Computed values

With r2SCAN meta-GGA, we obtain for YSiBO5 (space group P3121) a total magnetic moment per atom of 0.00 Bohr magnetons per atom.
With r2SCAN meta-GGA, we obtain for the neutral Ga vacancy in GaSnO2 (space group R-3m, no. 166) (Ga-rich) a defect formation enthalpy ΔH_f of 3.61 eV.